At the r²SCAN level, an O atom (bonded to 4 Zn; 2.90 Å from the defect) at interstitial H (charge -1; as H on metal; nearest metals Zn at 1.7 Å, Ga at 1.8 Å, Zn at 2.2 Å, Zn at 3.0 Å and Zn at 3.1 Å) in amorphous Ga-Zn oxide (Ga:Zn = 1:5) (remark: such values missed their lab check; a learned potential made the glass; usually not the lowest form at this charge) shows a quadrupole coupling C_Q of ¹⁷O of 1.30 MHz and a field-gradient asymmetry η of 0.82.
According to r²SCAN, an O atom (neighbours Ga at 1.88 Å (which has 4 O), Ga at 1.94 Å (5 O), Ga at 1.96 Å (4 O); 3.22 Å from the defect) at an O vacancy holding one H (charge +1; as H on metal; the missing O was bonded to 1 In and 2 Ga; nearest metals Ga at 1.8 Å, Ga at 2.2 Å, In at 3.3 Å, In at 3.4 Å and Ga at 3.5 Å) in amorphous In-Ga-Zn oxide (In:Ga:Zn = 1:2:1) (remark: not checked against measurements; a learned potential made the glass; without the cell's charged background, about 0.2 eV higher per unit of positive charge; with the core hole its sign may differ) has an initial-state O 1s binding-energy shift (relative to its element's mean in the defect-free film) of 0.71 eV and an initial-state O 1s binding-energy shift (relative to the same atom without the defect) of 0.76 eV.
At the PBEsol on HSE06 geometries level, a hafnium–vacancy defect pair (Hf(Al)–V(Al)) in corundum (Al2O3) (charge 0, spin 1, about C1 symmetry, nucleus: Al with 6 O at 1.82 to 1.98 Å, 1.93 Å from the atom with the most spin, mean of 2 alike) (remark: the isotropic part lacks core polarization) shows an isotropic ²⁷Al hyperfine coupling a of -9.19 MHz and an axial ²⁷Al hyperfine coupling b (A∥ = a + 2b) of 0.41 MHz.
According to ωB97X-D3(BJ), the transition state of the gas-phase protolysis Ti(N(CH3)2)2Cl2 + HCl → Ti(N(CH3)2)Cl3 + HN(CH3)2 (singlet path) has a Ti-N distance (breaking bond) of 1.95 Å, a Ti-N Mayer bond order (breaking bond) of 0.84, a H-Cl distance (breaking bond) of 1.50 Å, a H-Cl Mayer bond order (breaking bond) of 0.66, a Ti-Cl distance (forming bond) of 3.62 Å and a Ti-Cl Mayer bond order (forming bond) of 0.13.
According to RPBE on r2SCAN geometries, Ge impurity in Ni2Si [Pnma] (rich limits set by the pure elements or spontaneous vacancies, ignoring other compounds) (remark: the same calculation in r2SCAN missed its lab check) has an equilibrium activation energy of diffusion by Ni vacancies, from its most stable site (Ni-rich) of 5.07 eV and an equilibrium activation energy of diffusion by Ni vacancies, from its most stable site (Si-rich) of 1.98 eV.
At the HSE06 on r2SCAN geometries level, a Ga atom (bonded to 4 O at 1.83 to 1.89 Å) in amorphous In-Ga-Zn oxide (In:Ga:Zn = 1:3:6) (defect-free, quenched sample 7) (remark: such values missed their lab check; a learned potential made the glass) shows a quadrupole coupling C_Q of ⁷¹Ga of 8.7 MHz.
At the HISS level, a calcium-for-tin substitution (Ca(Sn)) in rutile SnO2 [P42/mnm] (net spin 1 μB at charge -1 and 0 μB at charge -2) (remark: such barriers missed their lab check, and real ones can be far lower) shows a classical capture barrier from the configuration-coordinate curves (electron capture at charge -1) of 0.11 eV, a Marcus capture barrier (electron capture at charge -1) of 0.13 eV and a Marcus capture barrier (hole capture at charge -2) of 0.03 eV.
At the RPBE level, a single Co adatom on Mo(110) with Ta in a quarter of its top layer (remark: the same calculation in r2SCAN+rVV10 missed its lab check on metal adatoms; functionals disagree on its spin; the added element's arrangement is assumed) shows an adsorption energy from the free atom (negative if bound) of -3.997 eV.
According to r2SCAN + T-matrix, a cobalt-for-zinc substitution (Co(Zn)) in ZnInGaO4 [R3m] (ordered model, charge +1, 4 unpaired electrons) (remark: not checked against measurements; the defect's scattering is probably a little low; a charged defect's resonance can depend on the cell's size; leaves out scattering by the defect's spin or reorientation; the change in the bonds probably reaches beyond the atoms calculated; the real, disordered material conducts heat much less well) has a lowest resonant phonon-scattering frequency (sharp or broad, from the scattering phase shifts) of 5.4 THz.
At the PBE0-D3(BJ)/SMD//B3LYP-D4 level, Si–C bond cleavage in the SiC or SiCO cluster model SiF3-CH2Si(OH)3 by F⁻ in aqueous solution (3 further explicit waters, etchant at 1 mol/L, associative path) (remark: this method missed its lab check) shows a Gibbs energy of the reactant complex relative to the separated reactants (25 °C) of 10.5 kJ/mol, a Gibbs energy of the first transition state relative to the separated reactants (Si-O forms and H transfer, 25 °C) of 35.5 kJ/mol, a Gibbs energy of the first intermediate relative to the separated reactants (adduct, 25 °C) of 6.6 kJ/mol, a Gibbs energy of the second transition state relative to the separated reactants (Si-F forms and 3 H transfers, 25 °C) of 63.8 kJ/mol, a Gibbs energy of the second intermediate relative to the separated reactants (adduct, 25 °C) of 18.5 kJ/mol and a Gibbs energy of the third transition state relative to the separated reactants (Si-C breaks and H transfer, 25 °C) of 100.3 kJ/mol.
At the HSE06 on r2SCAN geometries level, a Zn atom (bonded to 4 O; to 5 O without the defect; 2.45 Å from the defect) at an O vacancy with one H 4.2 Å away (charge -1; as H on metal; the missing O was bonded to 1 In and 3 Zn; the metals nearest to the vacant site are Ga at 1.5 Å, In at 1.8 Å, Zn at 2.5 Å, Zn at 2.6 Å and Zn at 3.3 Å) in amorphous In-Ga-Zn-O (In:Ga:Zn = 1:1:4) (remark: such values missed their lab check; a learned potential made the glass; metals trap two of the electrons, and in HSE06 such forms are almost never as stable as charge +1) shows a quadrupole coupling C_Q of ⁶⁷Zn of 29.5 MHz.
According to rev-vdW-DF2, the reaction Rh(CH3C(O)CHC(CH2)O)(cod)* → Rh(cod)* + CH3C(O)CHC(CH2)O* on Rh(100) (cod: 1,5-cyclooctadiene) (remark: the saddle has no imaginary mode on a rigid slab; the barrier may be too low, as DFT didn't follow the whole path) has a Rh-O distance in the transition state (breaking bond) of 2.60 Å, a net Bader charge on the adsorbate in the transition state of -0.64 e and a zero-point correction to the forward barrier of 0.01 eV.
According to TASK, interstitial O atom in the vicinity of the a-Al2O3/a-SiO2 interface (0.9 Å into the amorphous Al2O3 from interface 2, bonded to 4 Al at charge +2, bonded to 4 Al at charge -2) (remark: one site in one model; a metastable level in HSE06; the glass itself may hold the carrier; the defect moves or rebonds away from this site; a charge may be bound only by the small cell; the same calculation in HSE06 missed its lab check) has a transition level above valence band of amorphous Al2O3 (0/-1) of 0.54 eV and a transition level above valence band of amorphous Al2O3 (-1/-2) of 0.41 eV.
At the PBEsol on HSE06 geometries level, a calcium–tantalum defect pair (Ca(Hf)–Ta(Hf)) in baddeleyite-type HfO2 (charge 0, spin 1/2, about C1 symmetry) (remark: this charge is never the stable one) shows a net spin on all the Ca atoms of 0.01 electrons, a net spin on all the Hf atoms of -0.01 electrons, a net spin on all the O atoms of 1.00 electrons and a net spin on all the Ta atoms of 0.00 electrons.
At the HSE06-D3(BJ)//r2SCAN+rVV10 level, the etch step (*Ge)(*GeF)(*Si)SiF → the surface without it + SiF2(g) (SiF2 leaving, with its neighbour's F; once the site has reacted with 1 F2) on bare (100) surface of Si0.5Ge0.5, p(2×2) reconstructed with tilted dimers (1.22 nm² cell) (remark: r2SCAN+rVV10 missed its lab check on desorption; for the first to leave a perfect terrace; one random arrangement of the alloy) shows a reaction energy (to the separated products) of 3.39 eV and a desorption energy of the gaseous product of 0.70 eV.
At the r2SCAN on HSE06 geometries level, a tin–fluorine defect pair (Sn(Ga)–F(i)) in wurtzite GaN (charge +1, spin 1/2, about C1 symmetry, nucleus: N with 4 Ga at 1.93 to 1.96 Å, 2.74 Å from the atom with the most spin) (remark: in a test radical the isotropic part was over 25% off the all-electron value) shows an isotropic ¹⁴N hyperfine coupling a of 15.8 MHz and an axial ¹⁴N hyperfine coupling b (A∥ = a + 2b) of 4.74 MHz.
At the PBEsol level, Zn/Si co-doped rocksalt Al0.67Sc0.33N with 4.17% Zn and 4.17% Si on the cation sites (stress-free, one quasi-random Al28Sc16Si2Zn2N48 cell) (remark: the same calculation in r2SCAN+rVV10 missed its lab check) shows an energy relative to the wurtzite phase of 67.2 meV per formula unit.
According to RPBE//rev-vdW-DF2, cleavage of AlF3* into AlF2* + F* on a D0₂₃ ZrAl3(110) slab terminated by Al has an activation barrier from the adsorbed reactant of 0.47 eV and an energy of the transition state relative to the gas-phase reactant of -1.26 eV.
According to r2SCAN+rVV10, rutile TiO2 codoped with 2 Al_Ti and 1 Mo_Ti per 8 f.u. (lowest arrangement found, stress-free, space group Imm2, the ideal rutile cell's axes a ≤ b) (remark: this method missed its lab check; another form of the cell is lower in this method; functionals give different space groups; the cell is polar, so this may be a frozen ferroelectric's response; undoped rutile TiO2 comes out much too soft) has a soft-mode frequency along a of 81 cm-1, a soft-mode frequency along b of 81 cm-1, a soft-mode frequency along c of 138 cm-1, a soft-mode share of the ionic permittivity along a of 0.64, a soft-mode share of the ionic permittivity along b of 0.64 and a soft-mode share of the ionic permittivity along c of 0.33.
According to ωB97M-V/SMD//B3LYP-D4, the reaction SiH2(SiH3)-SiH3 + HF (Si-Si cleavage, aqueous, Si cluster model) (4 further explicit waters, etchant at 1 mol/L, direct path with no adduct) (remark: this method missed its lab check; the change with temperature is unreliable) has a Gibbs energy barrier at 80 °C (largest rise from the reactants or any minimum reached first) of 116.3 kJ/mol and a log10 of the Eyring rate per bond in s⁻¹ (80 °C, 1 mol/L of etchant) of -4.3.
According to r2SCAN+rVV10, the In_n cluster (n = 4) on silylated α-cristobalite SiO2(101) (OSiMe3 coverage 2.4 nm⁻², OH coverage 2.4 nm⁻²) (lowest heaped or upright form) (remark: may include a change of the surface itself; an atom lies within the surface) has a shortest In-In distance within the cluster of 2.86 Å, a shortest distance to a surface H atom of 2.85 Å, a net Bader charge on the cluster of 0.22 e, a net Hirshfeld spin moment on the cluster of 1.7 μB and an adhesion energy against the free cluster frozen in this shape (positive if bound) of 0.63 eV.
At the RPBE//r2SCAN+rVV10 level, the reaction O-H* + TiCp(NMe2)3 → O-Ti(NMe2)3* + CpH (first ligand exchange) on anatase TiO2(001) surface hydroxylated with 4.7 singly coordinated (terminal) OH per nm² (1.28 nm² cell) (remark: not checked against measurements) shows a reaction energy (from the separated reactants to the separated products) of -0.17 eV and a reaction energy (from the separated reactants to the separated products, at the best site found) of -0.51 eV.
At the HSE06 on r2SCAN geometries level, a Zn atom (bonded to 4 O; 3.38 Å from the defect) at an O vacancy holding two H (charge 0; as two H on metals; the missing O was bonded to 1 In and 2 Zn; nearest metals Zn at 2.0 Å, In at 2.0 Å, Zn at 2.3 Å, In at 3.2 Å and Ga at 3.5 Å) in amorphous In-Ga-Zn oxide (In:Ga:Zn = 3:1:2) (remark: such values missed their lab check; a learned potential made the glass) shows a quadrupole coupling C_Q of ⁶⁷Zn of -32.2 MHz.
At the HSE06 level, a Si3≡Si• dangling bond near the Al2O3/Si(001) interface (0.5 Å into the Si from interface 2, the lower (001) face of Si against Al2O3, total charge 0, reaction: Si• + NH3 → Si-NH2 + H) (remark: one path at one site in one model; the bonds that change differ from those named; the end is hardly a minimum; the products have a lower arrangement; not checked against measurements) shows a reverse barrier of 0.00 eV.